Calculated properties

Ge2H12Al2N2 in P21/c by r2SCAN+rVV10 => electron effective mass 0.85 m_e